Ba3PtBi3 (C2/m) by r²SCAN+rVV10 → mean Bader atomic volume of barium 30.0 Å^3, mean Bader atomic volume of platinum 30.0 Å^3, mean Bader atomic volume of bismuth 43.8 Å^3